Simulation summary

Within HISS, an O vacancy near the interface of amorphous HfO2 on amorphous In3GaZn2O8 (6.4 Å into the amorphous In3GaZn2O8 from interface 1) (remark: one site in one model; one charge is only metastable; a lower structure may be missing; the same calculation in HSE06 missed its lab check) is found to have a transition level above valence band of amorphous In3GaZn2O8 (+2/+1) of 4.61 eV.
V_O defect in the interface region of a-Al2O3 on a-In3GaZn2O8 (0.1 Å from interface 1 in a-In3GaZn2O8, coordinated by 1 Al, 1 Ga and 1 In) was studied in HSE06 (remark: one site in one model; one charge is only metastable; a lower structure may be missing; this method missed its lab check), where its transition level above valence band of amorphous In3GaZn2O8 (+2/+1) equals 3.64 eV, its transition level below conduction band of amorphous In3GaZn2O8 (+2/+1) equals -1.38 eV, its transition level above valence band of amorphous Al2O3 (+2/+1) equals 3.47 eV and its transition level below conduction band of amorphous Al2O3 (+2/+1) equals 1.97 eV.